Simulation summary

r²SCAN gives the (001) surface of LaYTi2O5S2 (I4mm) an E_surf of 0.31 J/m2.

r²SCAN gives orthorhombic InSn2Te2Se (Imm2, No. 44) a volume per atom of 30.4 Å^3/atom.

G0W0 from r2SCAN (with r2SCAN's spin-orbit coupling added) predicts that monoclinic Ag2HgGeTe2S2 (C2, No. 5) has a calculated minimum direct band gap (G0W0+SOC) of 0.74 eV and a calculated minimum direct gap minus fundamental gap from G0W0 with spin-orbit coupling of 0.00 eV.

r2SCAN+rVV10 gives orthorhombic CuC5O2N2H3Br (Pmc21, No. 26) (remark: the magnetic order is undecided) a total magnetic moment per atom of 0.07 μB per atom.